Simulation summary

1. Ge, substitutional aluminum dopant adjacent to a substitutional nitrogen dopant, net spin 0 μB at charge 0 and 1 μB at charge -1: DFT (r2SCAN) (remark: one charge is never the lowest (negative U); the carrier changes its orbital on the way; from an extrapolated curve; such barriers missed their lab check, and real ones can be far lower) ΔEb for electron capture, q = 0 (classical, from potential energy curves along the configuration coordinate) 0.02 eV
2. V_N near the Al2SiO5/GaN(0001) interface, 3.5 Å into the GaN from interface 2, the N face, (000-1), of GaN against Al2SiO5, at a site bonded to 4 Ga: hybrid DFT (HSE06) (remark: one site in one model; this method missed its lab check) a_iso (69Ga, atom with the most spin, q = +2) 338.3 MHz